First-principles data

- Ba2P (Pnnm): HSE12s bulk modulus B_0 25 GPa
- ZrAu5P (P4/mmm): WC DOS within ~0.2 eV of E_F 0.583 states/eV per atom
- La4Pt2Si5Ge (Fmm2): GGA-PBEsol polycrystalline longitudinal sound velocity 4.822 km/s, polycrystalline shear wave velocity 2.716 km/s, Debye temperature from elastic wave velocities 323.5 K
- tetragonal Mo-Ta-W compound MoTa2W3 (P4/mmm): PET-MAD-S 1.6 (machine-learned potential) mean atomic volume 16.5 Å³/atom
- monoclinic SnGe5P6 (Cm), under 1.5 GPa: HSE06+D3(BJ) computed E_gap 0.00 eV
- rhombohedral Ge3C (R-3m): r²SCAN mean atomic volume 17.6 Å³/atom
- tetragonal Rb6Au4BrCl (I4/mmm): r2SCAN+SOC formation energy -0.87 eV per atom
- K2CdSiTe4 (I-42m): HSE computed smallest direct gap 1.870 eV
- HgZn4SeTe4 (Cm): r²SCAN (remark: without LO-TO splitting) maximum zone-center phonon frequency (no LO-TO splitting) 205 cm-1
- cubic mercury(II) telluride (F-43m), (110)-plane biaxial strain: +1.5%, cell clamped out of plane: r2SCAN+D3(BJ)+SOC elastic strain energy 4.600 meV per atom, avg. in-plane stress (+ = tension) 1.377 GPa
- tetragonal scandium aluminum nitride ScAlN2 (P4mm): r²SCAN formation energy -1.68 eV per atom
- CoNi2RhAl4 (Pmmm): HSE minimum optical phonon frequency ω_min at the Γ point (imaginary modes negative) 143.1 cm-1